LDA predicts that Sc₂CrN₃ (space group C2/m) (remark: doubtful: it includes the strain energy of another functional's geometry) has a formation energy of -2.0 eV per atom. LDA predicts that VCu2 (space group P6/mmm) has a density of states within about 0.2 eV of the Fermi level of 0.377 states/eV per atom and a mean Fermi velocity of 3.864 10⁵ m/s. HSE06 gives Nb₃CuAu₂Zn₆ (space group Cmmm) a volume of 16 Å³ per atom. PBEsol gives SrRhCoAs2 (space group I-4m2) a density of states within about 0.4 eV of the Fermi level of 0.754 states/eV per atom. OFR2 predicts that Ca2Au2AsBi (space group P3m1) has a formation energy of -0.8 eV per atom. PET-OMAD-S (machine-learned potential) predicts that SnCSi₆ (space group P4̄2m) has a formation energy of 0.2 eV per atom. r2SCAN predicts that GaAlP2 (space group Pmm2) (remark: without LO-TO splitting) has a highest zone-center phonon of 457 cm⁻¹. r²SCAN+SOC predicts that CuTl₃Sb₂Te₂ (space group P4̄m2) (remark: doubtful: it includes the strain energy of another functional's geometry) has a formation energy of 0.0 eV per atom.